DFT results

Q: What does r²SCAN give for ordered Zn0.5Cd0.5Ga2O4 (space group C2/m) (strained +1.2% in shear between [001] and [010])?
A: The energy difference ΔE with respect to the unstrained lattice is 0.265 meV/atom and the shear stress component is 0.653 GPa.

Task: estimate the LDA result for Cu2CdHfSe2Te2 (space group Fmm2) (+1% biaxial strain in the (001) plane, other dimensions held).
Answer: energy difference ΔE with respect to the unstrained lattice 2.004 meV/atom and average in-plane stress (tensile positive) 1.329 GPa

Task: estimate the r²SCAN result for InAl2N3 (space group P3m1) (+2% uniaxial strain along [0001]).
Answer: energy difference ΔE with respect to the unstrained lattice 5.396 meV/atom and σ (uniaxial, tension positive) 7.359 GPa

Q: What does SevenNet-l3i5 (machine-learned potential) give for MgLa2 (space group Cmcm) (-0.5% (001) biaxial strain)?
A: The energy difference ΔE with respect to the unstrained lattice is 0.274 meV/atom and the average in-plane stress (tensile positive) is -0.265 GPa.

Task: estimate the r²SCAN+D3(BJ) result for selenium disulphide (space group C2) (+1.5% [010] uniaxial strain).
Answer: energy difference ΔE with respect to the unstrained lattice 0.067 meV/atom and σ (uniaxial, tension positive) 0.101 GPa

Q: What does MACE-MPA-0 (machine-learned potential) give for Ga4In2PSb5 (space group P3m1) (+1.2% (11-20) biaxial strain)?
A: The energy difference ΔE with respect to the unstrained lattice is 2.507 meV/atom and the average in-plane stress (tensile positive) is 1.092 GPa.

Task: estimate the GGA-PBEsol result for potassium metaniobate (space group Amm2) (strained +1.12% in shear between [001] and [100]).
Answer: energy difference ΔE with respect to the unstrained lattice 0.337 meV/atom and shear stress component 0.873 GPa

Q: What does rev-vdW-DF2 give for tin monocarbide (space group P42/mnm) (+1% [001] uniaxial strain, lateral dimensions fixed)?
A: The energy difference ΔE with respect to the unstrained lattice is 1.304 meV/atom and the σ (uniaxial, tension positive) is 2.561 GPa.

Task: estimate the r²SCAN+rVV10 result for B6P2AsSb3 (space group P3m1) (-0.8% (10-10) biaxial strain).
Answer: energy difference ΔE with respect to the unstrained lattice 2.077 meV/atom and average in-plane stress (tensile positive) -2.753 GPa

Task: estimate the r²SCAN result for ordered SnS0.25Se0.25Te0.5 (space group R3m) (+1.2% (11-20) biaxial strain).
Answer: energy difference ΔE with respect to the unstrained lattice 1.617 meV/atom and average in-plane stress (tensile positive) 0.709 GPa

Task: estimate the optB88-vdW result for titanium nitride bromide (space group R-3m) (-3% [11-20] uniaxial strain).
Answer: energy difference ΔE with respect to the unstrained lattice 6.494 meV/atom and σ (uniaxial, tension positive) -4.305 GPa

Task: estimate the GGA-PBEsol result for ordered Ga0.5Al0.5BP2 (space group Pm) (-0.8% (100) biaxial strain).
Answer: energy difference ΔE with respect to the unstrained lattice 1.703 meV/atom and average in-plane stress (tensile positive) -2.196 GPa

Task: estimate the r²SCAN result for scandium sesquiselenide (space group Pnma) (+3% (001) biaxial strain).
Answer: energy difference ΔE with respect to the unstrained lattice 15.44 meV/atom and average in-plane stress (tensile positive) 3.676 GPa

Q: What does GGA-PBEsol give for InGa5BAs7 (space group R3m) (+3% [0001] uniaxial strain)?
A: The energy difference ΔE with respect to the unstrained lattice is 8.438 meV/atom and the σ (uniaxial, tension positive) is 4.058 GPa.

Q: What does r²SCAN give for Ga3BP4 (space group P-4m2) (+1.5% biaxial strain in the (001) plane)?
A: The energy difference ΔE with respect to the unstrained lattice is 4.490 meV/atom and the average in-plane stress (tensile positive) is 2.611 GPa.

Task: estimate the MACE-MPA-0 (machine-learned potential) result for HfTe (space group I41md) (strained +6.75% in shear between [110] and [001]).
Answer: energy difference ΔE with respect to the unstrained lattice 22.61 meV/atom and shear stress component 4.563 GPa